Simulation summary

| Compound | Space group | System | Theory | Remark | Result |
|---|---|---|---|---|---|
| Hf4AlGe7 | C2 | Zn_Al, 1 in 4 | DFT-r2SCAN | - | density of states within about 0.4 eV of the Fermi level 0.217 states/eV per atom |
| ZrNbSn2S8 | Pm | Bi_Sn (site 2 of 2), 1 in 8 | r2SCAN+D3(BJ)+SOC | - | density of states within about 0.4 eV of the Fermi level 0.186 states/eV per atom |
| L11 PtCu | - | Sn_Pt, 6.25% Sn | DFT-HSE06 | - | density of states within about 0.4 eV of the Fermi level 0.353 states/eV per atom |
| TaCoSi | Pnma | V_Ta^0, 24-atom cell | DFT-HSE06 | - | density of states within about 0.4 eV of the Fermi level 0.369 states/eV per atom |
| Nb3W4Mo4 | C2/m | - | DFT-PBEsol | - | density of states within about 0.4 eV of the Fermi level 0.483 states/eV per atom |
| Ti4Co3Ni | Amm2 | - | HSEsol | - | density of states within about 0.4 eV of the Fermi level 0.494 states/eV per atom |
| MnFe3Pt2Al6 | I4mm | - | DFT-r2SCAN | doubtful: it relaxed to a cell whose proportions differ from the given one's by over 8% | density of states within about 0.4 eV of the Fermi level 0.448 states/eV per atom; spin polarisation near the Fermi level -13.03 %; largest spin moment on one atom 3.507 μB |
| Sr2In2Bi2As | C2/m | V_In^0, 28-atom cell | DFT-PBEsol | - | density of states within about 0.4 eV of the Fermi level 0.346 states/eV per atom |
| LaNbSi3 | P63/mmc | Nb_i^0, 30-atom cell | DFT-r2SCAN | - | density of states within about 0.4 eV of the Fermi level 0.403 states/eV per atom |
| Ti3VRu8Ni4 | I4/mmm | - | r2SCAN+rVV10 | - | density of states within about 0.4 eV of the Fermi level 0.870 states/eV per atom; energy of mixing from VRu2Ni and TiRu2Ni in the P4/mmm structure -1.941 meV/atom |
| TaV2Ru | F-43m | neutral Ta vacancy, 32-atom cell | rev-vdW-DF2 | - | density of states within about 0.4 eV of the Fermi level 0.931 states/eV per atom |
| C15 TiCo2 | Fd-3m | Y_Ti, 1 in 8 | DFT-r2SCAN | - | density of states within about 0.4 eV of the Fermi level 1.299 states/eV per atom |